First-principles data

S_Si at the a-Ti0.50(Si,Ge)0.50/Si0.5Ge0.5 interface (wide sample 3, layer 3, site 2, nearest neighbors: 3 Ge, 1 Si) was studied in HSE06 with spin–orbit coupling, where its segregation energy from the bulk equals -1.49 eV and its shift of the electron barrier equals -0.450 eV.

Within HSE06, B migration in the +1 charge state along the O–Si⁴⁺–O path at a thick, rough Si(001)/SiO2 interface (model C, around site 34, Si–O–Si angles 150° and 149°) is found to have a formation energy relative to the atom in crystalline Si and a host with the same charge of 2.35 eV, an energy change in the hop of -1.63 eV and a migration barrier of 1.77 eV.

the Ge diffusion step at the (110) Si/SiO2 boundary (structure B, path Si³⁺→O→C-substituted Si³⁺ site, across #12, Si-O-Si = 132°) was studied in HSE06 (remark: the structure didn't stay intact), where its formation energy relative to the atom in crystalline Si equals 1.76 eV.

Within HSE06 (VASP, unrelaxed), Al for Si in plane 5 (site 1, with 1 Ge and 3 Si as neighbours) at a contact of amorphous Ti0.33(Si,Ge)0.67 on Si0.5Ge0.5, sample 4 is found to have a segregation energy from the bulk of -0.4 eV and a shift of the electron barrier of 1.12 eV.

Within HSE06 with spin–orbit coupling, the As-for-Si substitution at plane 4, site 1 (4-fold coordinated by Si) in a-Pt0.50Si0.50-on-Si contact sample 3 is found to have a segregation energy from the bulk of -0.91 eV and a shift of the electron barrier of -1.009 eV.

Within the mean of r²SCAN and BEEF-vdW, oxygen on Pt(111) at -1.4% strain is found to have a O adsorption energy at 1/4 ML of -0.92 eV and an energy of swapping the top two layers under oxygen of 0.00 eV/atom.

a Σ = 13 (510) molybdenum grain boundary with C inserted in cavity 1 and a second C in place of the tightly packed Mo atom was studied in PET-MAD (a learned potential, grain ang: 18, relaxed ang: 12), where its segregation energy per defect equals -1.33 eV, its boundary energy equals -0.0200 J/m² and its excess volume equals 0.723 Å.

Within r²SCAN (our DFT code, four layers), oxygen on a monolayer of W on Mo(110) at -2% strain is found to have a O adsorption energy at 1/4 ML of -4.22 eV and a O adsorption energy from 1/4 to 1/2 ML of -4.16 eV.